{"compound": "a-InGaZnO4 (low density, 5.24 g/cc)", "system": "Ga atom (bonded to 4 O; 3.98 Å from the defect) at interstitial H (charge -1; as a hydroxyl; nearest metals Zn at 2.4 Å, Zn at 2.5 Å, Zn at 2.6 Å, In at 3.1 Å and Ga at 3.3 Å)", "method": "HSE06 on r2SCAN geometries", "remark": "such values missed their lab check; a learned potential made the glass; metals trap two of the electrons, and in HSE06 such forms are almost never as stable as charge +1; includes a lasting rearrangement of the glass", "gallium-71 quadrupolar coupling C_Q [MHz]": 23.9}
{"compound": "gas-phase reaction RuCp2 + SiH(OSiH3)3 → RuHCp + Si(OSiH3)3(cyclo[CHCHCHCHCH])", "system": "second reactant: a molecular model of a hydride; surface modeled: silica", "method": "r2SCAN-D4//ωB97X-D3(BJ)", "remark": "not checked against measurements", "singlet TS enthalpy at 298 K with respect to the isolated reactants (step 2 of 2) [kJ/mol]": 186.4}
{"compound": "Ge-terminated Si(001)-(2×1), clean apart from the reaction site, with Ge as the top atomic layer", "system": "reaction Si2H5* → SiH2* + SiH3* (decomposition of an adsorbed fragment; the group's SiH3 moves to a surface Ge atom that is three or more bonds from its site, and its Si atom bonds to a surface Ge atom that is two bonds from its site) at the two atoms of one dimer (Ge-Si2H5 and Ge-H), periodic surface cell, 2.36 nm²", "method": "r2SCAN+rVV10", "remark": "this method missed its lab check on barriers; a lower path may exist; a state with two lone dangling bonds may have a lower, spin-polarized form", "activation energy barrier (E_a) [eV]": 2.24, "reverse activation barrier E_a(rev) [eV]": 2.13}
{"compound": "amorphous indium-zinc oxide (5:1 In:Zn)", "system": "O atom (bonded to 3 In; 3.45 Å from the defect) at an O vacancy holding one H (charge +1; as H on metal; the missing O was bonded to 4 In; nearest metals In at 2.0 Å, In at 2.2 Å, In at 2.8 Å, In at 3.0 Å and In at 3.6 Å)", "method": "HSE06 on r2SCAN geometries", "remark": "such values missed their lab check; a learned potential made the glass", "¹⁷O NMR quadrupolar coupling parameter C_Q [MHz]": 3.89}
{"compound": "SiH3 on mono-H-terminated Si(100)-(2×1), both dimer atoms carrying one H each", "system": "molecular adsorbate, areal density 0.85 nm⁻²", "method": "RPBE-D3//r2SCAN+rVV10", "remark": "not checked against measurements; a bond of the surface opens", "adsorption energy, negative when adsorption is favourable [eV]": -0.76}
{"compound": "splitting of a free AlH(OH) molecule into neutral Al(OH) and H fragments", "method": "r2SCAN-D4//ωB97X-D3(BJ)", "remark": "not checked against measurements", "ΔE_diss(0 K) [eV]": 1.70}
{"compound": "H interstitial near the SiO2/GaN(1-100) interface", "system": "5.7 Å into the GaN from interface 1, bonded to 1 Ga + 1 N at charge +1, bonded to 3 Ga at charge -1", "method": "HSE06 hybrid DFT", "remark": "one site in one model", "spin-only total magnetic moment of the supercell, charge state +1 [μB]": 0.00, "length of the shortest bond formed by the H atom, with N, charge state +1 [Å]": 1.011, "IAO charge of the H atom, charge state +1 [e]": 0.24}
{"compound": "monoclinic HfO2", "space_group": "P2_1/c", "system": "Rh incorporated on the Hf sublattice, total spin moment of 0 μB in the -1 charge state and 1 μB in the -2 charge state", "method": "HSE06 hybrid DFT", "remark": "the carrier changes its orbital on the way; the host also self-traps holes; such barriers missed their lab check, and real ones can be far lower", "hole capture barrier E_b (classical, CCD, initial charge state q = -2) [eV]": 1.85, "Marcus barrier height for hole trapping at the defect with charge -2 [eV]": 1.44}
{"compound": "gaseous IrI(CO)2⁻", "system": "doublet, anion of: dicarbonyliodoiridium", "method": "ωB97X-D3(BJ)", "iridium–iodine distance [Å]": 2.638, "r(Ir-C) (center to ligand) [Å]": 1.835, "angle subtended at Ir by two C atoms [degrees]": 97, "θ_min(C–Ir–I) [degrees]": 121, "largest carbon–iridium–iodine bond angle [degrees]": 143}
{"compound": "acid dissociation NH4⁺ ⇌ NH3 + H⁺ in water", "method": "r2SCAN-D4/SMD//B3LYP-D4 with 12 explicit outer waters", "remark": "the method's mean absolute error on like measurements is 2.0 log units", "dissociation constant (pKa, 25 °C)": 6.6}
{"compound": "B2 RhZn", "method": "RPBE", "remark": "not checked against measurements", "specific Sharvin conductance, (001) plane [×10¹⁵ S/m²]": 1.02, "specific Sharvin conductance, (110) plane [×10¹⁵ S/m²]": 0.976, "specific Sharvin conductance, (111) plane [×10¹⁵ S/m²]": 0.977, "orientation-averaged ballistic conductance per unit area [×10¹⁵ S/m²]": 0.988}
{"compound": "monoclinic ZrO2", "space_group": "P2_1/c", "system": "As incorporated on the Zr sublattice, charge -2, spin 1/2, about C1 symmetry, nucleus: O with 3 Zr at 2.06 to 2.17 Å, 3.34 Å from the atom with the most spin", "method": "DD-PBE0 on HSE06 geometries", "remark": "this charge is never the stable one", "a_iso(¹⁷O) [MHz]": -10.5, "anisotropic part b of the ¹⁷O hyperfine interaction (A∥ = a_iso + 2b) [MHz]": -2.78, "Voronoi atomic spin population ρ [electrons]": 0.034}
{"compound": "wurtzite AlN(0001) capacitor with short-circuited Pt(111) electrodes", "system": "8 cation layers, fcc platinum pseudomorphic to the film, single ferroelectric domain, abrupt junctions", "method": "PBEsol with a finer k-mesh on r2SCAN+rVV10 geometries", "remark": "the same calculation in r2SCAN+rVV10 missed its lab check; an electrode reconstructed; includes any change in the interface's bonding", "electron barrier change ΔΦ_n upon polarization switching (away from the electrode minus toward it) [eV]": 0.00}
{"compound": "GaP", "system": "gallium–phosphorus divacancy, charge +2, spin 1, about Cs symmetry, nucleus: P with 3 Ga at 2.35 to 2.36 Å, 3.67 Å from the atom with the most spin, mean of 2 alike", "method": "r2SCAN on HSE06 geometries", "remark": "the isotropic part lacks core polarization", "A_iso(³¹P) [MHz]": 259, "axial hyperfine parameter b of phosphorus-31 (with A∥ = a + 2b) [MHz]": 63.5}
{"compound": "C2H5* → C2H4* + H* on Ni(111)", "method": "RPBE//rev-vdW-DF2", "activation energy from the adsorbed reactant [eV]": 0.40}
{"compound": "interstitial H atom near the interface of a Si4O5N2 layer on Si(001)", "system": "depth 5.5 Å in Si (interface 1), bonded to 2 Si in charge state +1 and to 1 Si in charge state -1", "method": "HSE06 hybrid DFT", "remark": "one site in one model; its depth differs with its charge; this method missed its lab check", "E(+1/-1) − E_V, with E_V of Si [eV]": 0.83, "E_CBM(Si) − ε(+1/-1) [eV]": 0.29, "(+1/-1) charge transition level above the a-Si4O5N2 VBM [eV]": 3.34, "depth of the (+1/-1) defect level below the conduction band edge of amorphous Si4O5N2 [eV]": 2.66}